optB88-vdW//rev-vdW-DF2 predicts that dissociation of adsorbed CH4 into CH3* and H* on the Al/Co-terminated (110) surface of CoAl at a CH3 precoverage of 7.7 nm⁻² (0.91 nm² cell) (remark: the same calculation in rev-vdW-DF2 missed its lab check on clean surfaces' barriers; the barrier may be too high, as the path starts above the reactants' lowest state; the program warned about an electronic state) has a forward barrier Ea,fwd, referenced to the adsorbed reactant of 1.47 eV, a transition-state energy relative to the gas-phase reactant of 1.27 eV and a transition-state destabilisation relative to the clean surface, both energies referenced to the gas (positive = less stable) of 0.71 eV.
r²SCAN+rVV10 gives the reaction SiH2(NHtBu)2 → SiH2(NHtBu)* + NHtBu* (dissociative adsorption) on bare α-Al2O3(0001) (1.37 nm² cell) (remark: includes a rearrangement of the surface; that state lies past the path's highest saddle) a ZPE correction to the pre-reaction adsorption energy of 0.07 eV.
r²SCAN on r²SCAN+rVV10 geometries gives a surface O atom (bonded to 2 Ga, and to Al of the adsorbate; level with the adsorbate-free surface's top heavy atom) beside reacted AlMe2Cl (split into CH3AlCl (on Ga and O) and CH3 (on Ga)) on bare β-Ga2O3(010) (coverage 0.73 per nm²) (remark: the surface is metastable, as it has a lower form; other products may be lower) an O Bader charge (ground state) of -1.44 e and a q_Bader(O) with the core hole (hole charge included) of -0.86 e.
rev-vdW-DF2 gives a NO overlayer on the Al/Cu-terminated θ-CuAl2(101) surface (1.41 nm² cell) (remark: at best metastable in rev-vdW-DF2) a φ (coverage 0.7 nm⁻²) of 4.62 eV and a mean net charge per adsorbate from Bader analysis, coverage 0.7 per nm² of -2.48 e.
HISS gives W on Hf's site near the interface of amorphous HfO2 on amorphous SiO2 (0.3 Å into the amorphous HfO2 from interface 2, at a site bonded to 7 O) (remark: one site in one model; the glass itself may hold the carrier; includes a wider rearrangement of the stack; not converged with the cell's size; the same calculation in HSE06 missed its lab check) a defect level (-3/-4) above EV of a-HfO2 of 6.28 eV.
transition-state theory on rev-vdW-DF2//r²SCAN+rVV10 predicts that the etch step NF3(g) → F (on 2 Zr) + NF2 (near the surface, with no covalent bond to it) (NF3 breaking its N-F bond) on clean (001)-oriented slab of monoclinic ZrO2 (1.07 nm² cell) (remark: not checked against measurements; the surface is metastable, as it has a lower form) has a log10 of the rate of passing over the activation barrier in s⁻¹ per available site, gas reactant at 1 Torr, 250 °C of 4.0, a log10 of the rate of passing over the activation barrier in s⁻¹ per available site, gas reactant at 1 Torr, 600 °C of 3.4 and a log10 k (k in s⁻¹) at 25 °C, starting from the adsorbed state of 11.9.
RPBE//rev-vdW-DF2 predicts that the reaction SiHCl3* → SiHCl2* + Cl* on Si-terminated CoSi2(111) precovered with 0.7 iPr-dad per nm² (1.49 nm² cell, iPr-dad: 1,4-diisopropyl-1,4-diazabutadiene) has an ETS − E(separately adsorbed products) of 1.68 eV and a transition-state energy relative to the gas-phase reactant of 1.29 eV.
RPBE//rev-vdW-DF2 gives SiH4 adsorbed on Co/Si-terminated CoSi(100) precovered with 4.3 PF3 per nm² (1.17 nm² cell) (remark: the same calculation in rev-vdW-DF2 missed its lab check on clean surfaces; it may split as it lands) an adsorption energy difference from the bare surface (positive if weaker) of 0.30 eV.
PBEsol ΔSCF on r²SCAN+rVV10 geometries gives a surface Hf atom (bonded to 6 O, and to F of the adsorbate; 1.0 Å below the adsorbate-free surface's top heavy atom; Hf-O 2.06 to 2.27 Å, Hf-adsorbate F 1.99 Å; one of 2 alike) beside reacted NF3 (split into NO (with O from the slab, on O) and 3 × F (on Hf)) on monoclinic HfO2(001) hydroxylated to 7.6 bridged OH groups/nm² (coverage 0.95 per nm²) (remark: its lab check passed, but had no case like this; other products may be lower; less sure for a transition metal in a compound) a hafnium 4f7/2 core-electron binding energy shift (ΔCEBE) from the same level in the substrate of 0.47 eV.
harmonic transition-state theory on rev-vdW-DF2 predicts that the reaction Ru(acac)2(CO)2* → Ru(acac)2(CO)* + CO* on Al-terminated RuAl(100) precovered with 2.5 CH3 per nm² (1.61 nm² cell, acac: acetylacetonate) (remark: this method missed its lab check on clean surfaces' barriers; may be too fast, as any rise to the separated fragments isn't counted) has a log₁₀ of the forward rate constant kf (s⁻¹) at 200 °C of 3.8, a log₁₀ of the forward rate constant kf (s⁻¹) at 300 °C of 5.4 and a log₁₀ of the forward rate constant kf (s⁻¹) at 400 °C of 6.5.
r2SCAN meta-GGA predicts that an In atom (bonded to 5 O; 3.44 Å from the defect) at an O vacancy (charge +2; the missing O was bonded to 1 In and 2 Ga; nearest metals Ga at 2.4 Å, In at 2.5 Å, Ga at 2.5 Å, Zn at 2.9 Å and Zn at 3.3 Å) in non-crystalline In–Ga–Zn oxide with [In]:[Ga]:[Zn] = 1:3:2 (remark: not checked against measurements; a learned potential made the glass; without the cell's charged background, about 0.2 eV higher per unit of positive charge; with the core hole its sign may differ) has an initial-state chemical shift of the In 1s binding energy from its mean in the defect-free film of -0.03 eV and an In 1s binding energy shift in the initial-state approximation, relative to the same atom without the defect of -0.04 eV.
DFT (PBEsol) predicts that a rutile cell of 16 TiO2 formula units in which 3 P and 1 Li occupy Ti sites (lowest arrangement found, stress-free, space group P1, the ideal rutile cell's axes a ≤ b, single domain at 0 K and fixed strain) (remark: the same calculation in r2SCAN+rVV10 missed its lab check; the rutile cell can't hold a distortion that may lower it; the cell is polar, so this may be a frozen ferroelectric's response; undoped rutile TiO2 comes out much too soft) has a minimum principal static relative permittivity of 24.4, a middle eigenvalue of the static dielectric tensor of 40.1 and a largest eigenvalue of the static dielectric tensor of 52.5.